Task: estimate the r2SCAN result for Co4Ni3Pd (space group Amm2).
Answer: bulk modulus B 215 GPa

Task: estimate the r²SCAN+U result for Cr5F30HgSc5 (space group I-4).
Answer: bulk modulus B 106 GPa

Q: What does r2SCAN give for Hf3Ta2Ga2Si (space group Cmcm)?
A: The bulk modulus B is 161 GPa.

Task: estimate the r²SCAN+rVV10 result for OsSbTe (space group Pbca).
Answer: bulk modulus B 132 GPa

Task: estimate the r²SCAN+U result for CaFeNiO6Sm (space group Pc).
Answer: bulk modulus B 169 GPa

Task: estimate the r2SCAN result for CoGe3Pd5 (space group R3m).
Answer: bulk modulus B 163 GPa

Task: estimate the r2SCAN result for Bi2SeY2Zr (space group P6_3/mmc).
Answer: bulk modulus B 73 GPa

Task: estimate the r2SCAN result for CsFeH7Mg (space group C2).
Answer: bulk modulus B 32 GPa